Computed values

vacancy on an N site in a TaN(001)/a-Al$_2$O$_3$/TaN(001) stack enriched by 4.8 O atoms per square nanometre, in the electrode's outer plane at interface 1, at a site bonded to 5 Ta, 8.0×10¹³ per cm²
functional: LAK
remark: one site in one model; includes a wider rearrangement of the stack; not checked against measurements
defect formation energy for electrons exchanged with the electrode Fermi level, with respect to N$_2$ molecules: 1.99 eV